Simulation summary

(0001) face of alpha-quartz SiO2 bearing 9.7 geminal silanols per square nanometer, etch step (*O)2SiF2 + HF(g) + MeOH(g) → (*O)SiF3 + *OH + CH3OH(g) (HF breaking the Si-O back bond, with MeOH as the proton's relay), 1.44 nm² cell; r2SCAN+rVV10 (remark: not checked against measurements); energy change on co-adsorbing the two unreacted molecules (negative means bound) -1.54 eV; net energy change from isolated reactants to isolated products -0.09 eV; reaction energy ΔE at the most favourable site found (isolated reactants to isolated products) -0.44 eV; energy of the adsorbed products relative to the separated reactants -0.66 eV
β-Si3N4(0001) with 6.0 × 10¹⁴ NH2/cm² and 6.0 × 10¹⁴ NH/cm², etch step (*N)2(*NH)Sn(NH2) + HF(g) + H2O(g) → (*N)2(*NH)SnF + H2O(g) + NH3(g) (HF replacing NH2, with H2O as the proton's relay; Sn in place of the reacting Si atom), 1.50 nm² cell; rev-vdW-DF2//r2SCAN+rVV10 (remark: not checked against measurements; a proton is already shared or passed in the adsorbed state); energy change on co-adsorbing the two unreacted molecules (negative means bound) -1.45 eV